First-principles data

Crystal	Symmetry	Case	Functional	Remark	Result
FeCo4Ni7	P-1	(001) slab, film 18.0 angstroms in thickness	HSE06	-	calculated band gap E_g 0.00 eV
MoRu2	-	(0001) film, about 13 Å thick	PBEsol	-	near-Fermi-level density of states (DOS, window half-width ≈ 0.2 eV) 0.990 states/eV per atom
Si5C3	P3m1	neutral Si vacancy (site 3 of 5), 32-atom cell	SCAN	-	near-Fermi-level density of states (DOS, window half-width ≈ 0.4 eV) 0.100 states/eV per atom
Cu2PSe4	I-42m	(101) slab, film 4.8 angstroms in thickness	HSE06	-	calculated band gap E_g 0.00 eV
Cd2Hg2ZnTe5	I-4m2	-	PBEsol	without LO-TO splitting	highest Γ-point phonon frequency 172 cm⁻¹
Ga7P2As4Sb	R3m	-	HSE06	-	calculated widest DOS gap near the Fermi level E_F 0.584 eV; calculated energy of the lowest unoccupied state relative to the highest occupied state 0.584 eV
Ca2Ni6GeC	R-3m	-	r2SCAN	-	a-axis lattice constant 5.290 Å; c-axis lattice parameter 17.20 Å
SrIr2Si2	Fmmm	-	PET-OMAD-S (machine-learned potential)	-	cell volume per atom 17.5 A^3/atom
sulphotsumoite (Bi3Te2S)	-	tantalum substitutional on bismuth (next to 3 Bi), 1 in every 18 substituted	B3LYP	doubtful	calculated widest DOS gap near the Fermi level E_F 0.535 eV; calculated energy of the lowest unoccupied state relative to the highest occupied state 0.535 eV
SrAu2Ge2	P4/nmm	(110) slab, film 6.7 angstroms in thickness	PET-OMat-S (machine-learned potential)	-	surface energy per unit area 0.67 J/m2
HgZn3S3Se	R3m	neutral mercury on the sulfur site (site 3 of 3), 32-atom cell, chemical potentials of the pure elements	HSE06	-	defect formation enthalpy ΔH_f 3.38 eV
Ti2NAs	R3m	(11-20) slab, film 4.7 angstroms in thickness	LDA	-	near-Fermi-level density of states (DOS, window half-width ≈ 0.2 eV) 0.474 states/eV per atom
Ag6TeO6	R-3	(11-20) surface, 10.3 Å film	HSE06	-	calculated band gap E_g 1.37 eV
SnGe7C2	I-4m2	-	r2SCAN	-	lowest zone-center optical phonon frequency (negative if imaginary) 42.95 cm⁻¹
AuAg4In	Cmmm	(100) slab, film 8.2 angstroms in thickness	r2SCAN+D3(BJ)+SOC	-	work function φ 4.38 eV
Ca6Zn5Ga	C2/m	cadmium substitutional on zinc (site 2 of 3), 1 in every 15 substituted	PET-OMAD-S (machine-learned potential)	-	substitution energy -0.22 eV
NaRuPb2O6	P21/c	(001) surface, 16.1 Å film	HSE06	doubtful: it includes the strain energy of another functional's geometry	surface energy per unit area 0.47 J/m2
Co5Se8	F-43m	-	r2SCAN-L	doubtful: it includes the strain energy of another functional's geometry	E_f -0.33 eV per atom
Cd5Zn3S8	P3m1	Ag substituting for Cd (site 2 of 5), 1 in 15	optB88-vdW	-	calculated widest DOS gap near the Fermi level E_F 1.145 eV; calculated energy of the lowest unoccupied state relative to the highest occupied state 0.000 eV
anti-rutile dititanium nitride	-	-	r2SCAN+D3(BJ)-ATM	-	near-Fermi-level density of states (DOS, window half-width ≈ 0.4 eV) 0.463 states/eV per atom
uranium dinitride	Fm-3m	arsenic substitutional on nitrogen, 1 in every 32 substituted	HSE06	-	calculated widest DOS gap near the Fermi level E_F 1.148 eV; calculated energy of the lowest unoccupied state relative to the highest occupied state 1.148 eV
SrZn3	Pmmn	(100) surface, 6.4 Å film	r2SCAN	-	work function φ 2.02 eV
BaCeN2	P63/mmc	(11-20) surface, 5.5 Å film	HISS	-	calculated band gap E_g 1.16 eV
GaAl2N2As	P1	neutral missing nitrogen atom (next to 3 Al and 1 Ga), 24-site supercell	PBEsol	-	near-Fermi-level density of states (DOS, window half-width ≈ 0.4 eV) 0.167 states/eV per atom